First-principles data

PdNb2S6 [C2/m, monoclinic], +2% uniaxial strain along [010] by r2SCAN+D3(BJ) → largest Pd–ligand distance in the first coordination shell 2.338 Å, average Poisson strain -0.382 %
TiCoGe [P6_3mc, hexagonal] by DFT-LDA → E_f -0.7 eV atom⁻¹
YAgSe2 [R-3m], on the lattice of ScAgSe2 by WC → hole eff. mass (directional harmonic avg.) 0.263 m0
Zr3P [I-4] by BEEF-vdW → average volume per atom 20 A^3/atom
Ti4GaC2O [P-6m2, hexagonal] by HSE06 hybrid DFT → lowest optical phonon frequency at Γ (imaginary shown as negative) 106.5 1/cm
Cr2PtPdNi2 [P4/mmm, tetragonal] by DFT (PBEsol) (remark: not the ground state; doubtful) → elastic stiffness constant C33 332.7 GPa, elastic stiffness constant C44 145.4 GPa, νH 0.310, polycrystalline longitudinal sound velocity 5.832 km/s, polycrystalline transverse sound velocity 3.060 km/s, elastic-constant Debye temperature TD 442.9 K
Rb3CrTe4 [I-43m, cubic], -1.5% biaxial strain in the (001) plane by PBEsol+SOC (remark: doubtful: the run may have ended in a false, metastable or unconverged electronic or spin state) → highest spin moment of any atom 1.632 μB
NbVI6 [P-31m] by r2SCAN meta-GGA → magnetic moment 0.2 μ_B/atom
Co3Pt [I4/mmm], -3% uniaxial strain along [001] by AM05 → DOS near EF (about ±0.2 eV) 1.068 states/eV per atom, spin polarization ratio near the Fermi energy -72.31 %, highest spin moment of any atom 1.832 μB
LaCo2SiN [Cmcm, orthorhombic], on the lattice of LaMn2SiN by r2SCAN meta-GGA → DOS near EF (about ±0.2 eV) 0.631 states/eV per atom, spin polarization ratio near the Fermi energy -20.50 %
Mg3PtGa3Ge2 [P-62m, hexagonal] by PET-MAD-S 1.6 (machine-learned potential) → Hill shear modulus 22.62 GPa, Hill-averaged Young's modulus 61.38 GPa, elastic stiffness constant C11 95.82 GPa, elastic stiffness constant C12 52.30 GPa, elastic stiffness constant C13 56.39 GPa, elastic stiffness constant C33 129.1 GPa
MnNi12Ag3 [P4/mmm, tetragonal] by HSE06 hybrid DFT → theoretical bandgap 0.0 eV
CuSnZn2O4 [Pmm2, orthorhombic] by MS1 → magnetic moment 0.1 μ_B/atom
MgPdGa [P2_1/c, monoclinic] by r2SCAN meta-GGA → average volume per atom 17 A^3/atom
Hg2Zn5Se7 [I-4m2, tetragonal] by optB86b-vdW → theoretical direct gap Eg,dir 0.248 eV
TiRu4Al3 [P4/mmm, tetragonal] by MS2 → theoretical bandgap 0.0 eV